Calculated properties

crystal, symmetry, theory, result
Mg2PdIn, P4/mmm, DFT (r2SCAN), main component Vzz of the EFG tensor at Mg 0.31 ×10²¹ V/m²; asymmetry parameter of the electric field gradient at Mg 0.00; Mg NQCC (absolute value) 1.50 MHz; highest NQR transition frequency for Mg 0.449 MHz; main component Vzz of the EFG tensor at Pd 3.11 ×10²¹ V/m²; asymmetry parameter of the electric field gradient at Pd 0.00
C4H8Cd3N6O10S2, P21/c, r2SCAN+rVV10, main component Vzz of the EFG tensor at S -2.03 ×10²¹ V/m²; asymmetry parameter of the electric field gradient at S 0.82; S NQCC (absolute value) 3.41 MHz; highest NQR transition frequency for S 1.89 MHz
WMoNi6, Pmm2, DFT (r2SCAN), main component Vzz of the EFG tensor at W 5.67 ×10²¹ V/m²; asymmetry parameter of the electric field gradient at W 0.77; main component Vzz of the EFG tensor at Mo -2.26 ×10²¹ V/m²; asymmetry parameter of the electric field gradient at Mo 0.52; Mo NQCC (absolute value) 1.20 MHz; highest NQR transition frequency for Mo 0.344 MHz
Yb2P2O7, C2/m, DFT (r2SCAN), main component Vzz of the EFG tensor at P 6.60 ×10²¹ V/m²; asymmetry parameter of the electric field gradient at P 0.10